Task: estimate the r²SCAN result for Mn$_3$Fe$_2$Si$_3$ [P6$_3$/mcm].
Answer: formation energy -0.4 eV atom⁻¹

Q: What does r²SCAN give for Zr3IrN [Cmcm]?
A: The formation energy is -1.3 eV atom⁻¹.

Q: What does HSE give for three-layer Aurivillius La$_2$Bi$_2$Ti$_3$O$_{12}$?
A: The formation energy is -2.8 eV atom⁻¹.

Q: What does r2SCAN+rVV10 give for MoO(PO4) [P4/n]?
A: The formation energy is -2.3 eV atom⁻¹.

Q: What does r²SCAN give for SrCaAl$_2$Si$_2$N$_6$ [P1]?
A: The formation energy is -1.5 eV atom⁻¹.

Q: What does r²SCAN give for Sr$_2$CuIn$_3$ [Cm]?
A: The formation energy is -0.5 eV atom⁻¹.

Task: estimate the r²SCAN result for BaAgGe [P6$_3$/mmc].
Answer: formation energy -0.5 eV atom⁻¹

Task: estimate the r2SCAN+rVV10 result for Y3Te4 [C2/m].
Answer: formation energy -1.6 eV atom⁻¹